{"compound": "orthorhombic Ra₂CdAs₂", "space_group": "Cmc2₁, no. 36", "method": "r²SCAN+rVV10", "average Bader charge of Ra [e]": 1.33, "average Bader charge of Cd [e]": 0.29, "average Bader charge of As [e]": -1.47}
{"compound": "orthorhombic SrCa₂Ga₂Si₂", "space_group": "Immm, no. 71", "method": "r2SCAN meta-GGA", "average Bader charge of Sr [e]": 1.33, "average Bader charge of Ca [e]": 1.37, "average Bader charge of Ga [e]": -0.62, "average Bader charge of Si [e]": -1.42}
{"compound": "orthorhombic Cs₂MoIO₄F₅", "space_group": "Cmc2₁, no. 36", "method": "r2SCAN meta-GGA", "average Bader charge of Cs [e]": 0.94, "average Bader charge of Mo [e]": 2.90, "average Bader charge of I [e]": 2.88, "average Bader charge of O [e]": -1.01, "average Bader charge of F [e]": -0.73}
{"compound": "HfNi5Pt6", "space_group": "Cmmm", "method": "r2SCAN meta-GGA", "average Bader charge of Hf [e]": 1.92, "average Bader charge of Ni [e]": 0.33, "average Bader charge of Pt [e]": -0.60}
{"compound": "trigonal Hf₂NiPd₃Al₂", "space_group": "P3m1, no. 156", "method": "r2SCAN meta-GGA", "average Bader charge of Hf [e]": 1.79, "average Bader charge of Ni [e]": -1.42, "average Bader charge of Pd [e]": -1.81, "average Bader charge of Al [e]": 1.63}
{"compound": "tetragonal Cu₂Se", "space_group": "P42₁2, no. 90", "method": "r2SCAN meta-GGA", "average Bader charge of Cu [e]": 0.26, "average Bader charge of Se [e]": -0.51}
{"compound": "monoclinic K₂CaHgF₆", "space_group": "P2₁/c, no. 14", "method": "r2SCAN meta-GGA", "average Bader charge of K [e]": 0.90, "average Bader charge of Ca [e]": 1.66, "average Bader charge of Hg [e]": 1.32, "average Bader charge of F [e]": -0.80}
{"compound": "orthorhombic SrCa₃Ag₄", "space_group": "Pmm2, no. 25", "method": "r2SCAN meta-GGA", "average Bader charge of Sr [e]": 1.30, "average Bader charge of Ca [e]": 1.35, "average Bader charge of Ag [e]": -1.33}
{"compound": "cubic La₄Rh₇Bi₆", "space_group": "Im-3m, no. 229", "method": "r2SCAN meta-GGA", "average Bader charge of La [e]": 1.52, "average Bader charge of Rh [e]": -0.67, "average Bader charge of Bi [e]": -0.23}
{"compound": "Zr2Sb", "space_group": "Pnma", "method": "r2SCAN meta-GGA", "average Bader charge of Zr [e]": 0.90, "average Bader charge of Sb [e]": -1.81}
{"compound": "Th(SO4)(TeO3)", "space_group": "P21/c", "method": "r²SCAN+rVV10", "average Bader charge of Th [e]": 2.93, "average Bader charge of Te [e]": 2.46, "average Bader charge of S [e]": 4.07, "average Bader charge of O [e]": -1.35}
{"compound": "orthorhombic CuInZrSe₃", "space_group": "Cmcm, no. 63", "method": "r2SCAN meta-GGA", "average Bader charge of Cu [e]": 0.32, "average Bader charge of In [e]": 0.72, "average Bader charge of Zr [e]": 1.99, "average Bader charge of Se [e]": -1.01}
{"compound": "NiRhCu", "space_group": "P21/m", "method": "r2SCAN meta-GGA", "average Bader charge of Ni [e]": 0.13, "average Bader charge of Rh [e]": -0.23, "average Bader charge of Cu [e]": 0.10}
{"compound": "RbNa2MnBr6", "space_group": "P1", "method": "r²SCAN+U+rVV10", "average Bader charge of Rb [e]": 0.85, "average Bader charge of Na [e]": 0.87, "average Bader charge of Mn [e]": 1.40, "average Bader charge of Br [e]": -0.67}
{"compound": "monoclinic Ca₂AlSn", "space_group": "P2₁/m, no. 11", "method": "r2SCAN meta-GGA", "average Bader charge of Ca [e]": 1.36, "average Bader charge of Al [e]": -0.58, "average Bader charge of Sn [e]": -2.14}
{"compound": "tetragonal Y₂Ni₄IrAs₃", "space_group": "P-4m2, no. 115", "method": "r2SCAN meta-GGA", "average Bader charge of Y [e]": 1.77, "average Bader charge of Ni [e]": -0.19, "average Bader charge of Ir [e]": -0.86, "average Bader charge of As [e]": -0.64}
{"compound": "La3Ni2Si3", "space_group": "Cmcm", "method": "r2SCAN meta-GGA", "average Bader charge of La [e]": 1.33, "average Bader charge of Ni [e]": -0.84, "average Bader charge of Si [e]": -0.77}
{"compound": "hexagonal Ba₂Ca₃Al₅Sn", "space_group": "P-6m2, no. 187", "method": "r2SCAN meta-GGA", "average Bader charge of Ba [e]": 1.07, "average Bader charge of Ca [e]": 1.30, "average Bader charge of Al [e]": -0.76, "average Bader charge of Sn [e]": -2.24}
{"compound": "orthorhombic V₂Ni₃Rh₃", "space_group": "Pmmm, no. 47", "method": "r2SCAN meta-GGA", "average Bader charge of V [e]": 1.23, "average Bader charge of Ni [e]": -0.19, "average Bader charge of Rh [e]": -0.63}
{"compound": "orthorhombic Y₃Rh₂Ga₉", "space_group": "Immm, no. 71", "method": "r2SCAN meta-GGA", "average Bader charge of Y [e]": 1.62, "average Bader charge of Rh [e]": -0.96, "average Bader charge of Ga [e]": -0.33}
{"compound": "orthorhombic SmNiGa", "space_group": "Pnma, no. 62", "method": "r2SCAN meta-GGA", "average Bader charge of Sm [e]": 1.39, "average Bader charge of Ni [e]": -0.88, "average Bader charge of Ga [e]": -0.51}
{"compound": "tetragonal HfNi₅P", "space_group": "P4/mmm, no. 123", "method": "r2SCAN meta-GGA", "average Bader charge of Hf [e]": 1.62, "average Bader charge of Ni [e]": -0.24, "average Bader charge of P [e]": -0.39}
{"compound": "cubic MnRuRhSi", "space_group": "F-43m, no. 216", "method": "r2SCAN meta-GGA", "average Bader charge of Mn [e]": 0.86, "average Bader charge of Ru [e]": -0.64, "average Bader charge of Rh [e]": -0.75, "average Bader charge of Si [e]": 0.53}
{"compound": "orthorhombic CaYAuSe₃", "space_group": "Pnma, no. 62", "method": "r2SCAN meta-GGA", "average Bader charge of Ca [e]": 1.53, "average Bader charge of Y [e]": 1.95, "average Bader charge of Au [e]": -0.21, "average Bader charge of Se [e]": -1.09}